First-principles data

r2SCAN+rVV10 predicts that Hf₀.₅Zr₀.₅O₂ (Pca2₁) doped with C at 3.12% of the cation sublattice (no applied stress, one quasirandom Zr₁₆Hf₁₅CO₆₄ supercell, single-domain homogeneous reversal by way of the T phase (P4_2/nmc)) (remark: the tetragonal structure is distorted) has a transition-state cell volume normalised by the number of cation sites of 33.48 Å³ and a computed Eg (at the transition state) of 4.65 eV.
r2SCAN+rVV10 predicts that vacancy-compensated Zn-doped zinc-blende GaN (6.25% of cation sites substituted, 2.08% of N sites vacant) (zero pressure, one Ga₄₅Zn₃N₄₇ SQS) has a volume per cation of 22.84 Å³.
r2SCAN+rVV10 predicts that wurtzite GaN with Y on 33.3% of the cation sites ((0001) film at -2% biaxial strain, one quasi-random Ga32Y16N48 cell, uniform polarization reversal through the layered hexagonal structure) has a transition-state cell volume normalised by the number of cation sites of 26.74 Å³, a ratio of lattice constants c/a at the transition state of 1.673 and a computed Eg (at the transition state) of 1.83 eV.
r2SCAN+rVV10 predicts that monoclinic P21/c HfO₂ with 3.12% cation-site Sr doping and 1.56% of O sites vacant for charge compensation (in-plane lattice fixed to the polar phase's (111) plane at 0% biaxial strain, most stable orientation of this phase, one Hf₃₁SrO₆₃ special quasirandom structure) (remark: the monoclinic phase is strongly distorted) has a volume per cation of 35.10 Å³ and an average in-plane stress (positive = tensile, negative = compressive) of 2.1 GPa.
r2SCAN+rVV10 gives antipolar orthorhombic (Pbca) HfO₂ doped with 6.25 cat.% Si (in-plane lattice fixed to the polar phase's (001) plane at -1% biaxial strain, most stable orientation of this phase, one Hf₃₀Si₂O₆₄ special quasirandom structure) a volume per cation of 32.48 Å³ and an average in-plane stress (positive = tensile, negative = compressive) of 0.3 GPa.
r2SCAN+rVV10 predicts that HfO₂, polar orthorhombic phase (Pca21) ((001) epitaxial film, in-plane biaxial strain +2%) has a volume per cation of 34.05 Å³, a mean polar displacement of the anions from their fluorite sites of 0.266 angstrom and an average in-plane stress (positive = tensile, negative = compressive) of 8.9 GPa.
r2SCAN+rVV10 predicts that Pca2_1 HfO₂:Mo with 6.25% Mo and 3.12% charge-compensating vacancies, both on the cation sublattice (zero pressure, one Hf₂₉Mo₂O₆₄ SQS) has a volume per cation of 32.93 Å³ and a mean polar displacement of the anions from their fluorite sites of 0.294 angstrom.
r2SCAN+rVV10 predicts that wurtzite Ga₀.₇₅Sc₀.₂₅N containing 16.7 at.% lutetium relative to total cations (unstressed, one Ga₂₈Sc₁₂Lu₈N₄₈ SQS, uniform polarity inversion across the flat-layer hexagonal state) has a transition-state cell volume normalised by the number of cation sites of 24.56 Å³, a ratio of lattice constants c/a at the transition state of 1.309 and a computed Eg (at the transition state) of 1.71 eV.
r2SCAN+rVV10 predicts that planar-constrained hexagonal h-Ga₀.₇₅Sc₀.₂₅N with 8.33% of the cations replaced by In (zero pressure, one Ga₃₂Sc₁₂In₄N₄₈ SQS) has a volume per cation of 23.71 Å³ and a c/a of 1.336.
r2SCAN+rVV10 predicts that wurtzite AlN with Ca on 8.33% of the cation sites and Ti on 8.33% of the cation sites (stress-free, one quasi-random Al40Ca4Ti4N48 cell) has a volume per cation of 21.98 Å³, a c/a of 1.579 and a mean u parameter of 0.3855.
r2SCAN+rVV10 predicts that wurtzite AlN containing 33.3 at.% scandium relative to total cations (unstressed, one Al₃₂Sc₁₆N₄₈ SQS, uniform polarity inversion across the flat-layer hexagonal state) has a transition-state cell volume normalised by the number of cation sites of 21.99 Å³, a ratio of lattice constants c/a at the transition state of 1.293 and a computed Eg (at the transition state) of 2.03 eV.
r2SCAN+rVV10 predicts that polar orthorhombic (Pca21) HfO2 with La on 3.12% of the cation sites, Sc on 3.12% of the cation sites and compensating vacancies on 1.56% of the O sites (stress-free, one quasi-random Hf30LaScO63 cell, lowest unconstrained path found for polarization reversal in 32 formula units) has a transition-state cell volume normalised by the number of cation sites of 33.07 Å³ and a computed Eg (at the transition state) of 3.99 eV.
r2SCAN+rVV10 gives ZrO₂ (Pca2₁) doped with Ti at 6.25% of the cation sublattice (film orientation (001), +2% biaxial strain, single quasi-random Zr₃₀Ti₂O₆₄ supercell, lowest unconstrained path located for switching 32 formula units) a transition-state cell volume normalised by the number of cation sites of 34.76 Å³ and a computed Eg (at the transition state) of 3.49 eV.
r2SCAN+rVV10 gives monoclinic (P21/c) ZrO2 with Sc on 6.25% of the cation sites and compensating vacancies on 1.56% of the O sites (clamped to the polar phase's (111) plane at +2% biaxial strain, in its own lowest orientation, one quasi-random Zr30Sc2O63 cell) a volume per cation of 33.97 Å³ and an average in-plane stress (positive = tensile, negative = compressive) of -1.5 GPa.
r2SCAN+rVV10 predicts that Pca2₁ Hf₀.₅Zr₀.₅O₂ with 3.12% Ca on cation sites, compensated by vacancies on 1.56% of O sites ((001)-oriented film at -3% biaxial strain, single Zr₁₆Hf₁₅CaO₆₃ special quasirandom structure) has a volume per cation of 32.36 Å³, a mean polar displacement of the anions from their fluorite sites of 0.294 angstrom and an average in-plane stress (positive = tensile, negative = compressive) of -15.0 GPa.
r2SCAN+rVV10 gives titanium-doped HfO₂, orthorhombic, space group Pbcn (No. 60), 6.25% cation-site doping (in-plane lattice fixed to the polar phase's (111) plane at +2% biaxial strain, most stable orientation of this phase, one Hf₃₀Ti₂O₆₄ special quasirandom structure) a volume per cation of 35.37 Å³ and an average in-plane stress (positive = tensile, negative = compressive) of 0.8 GPa.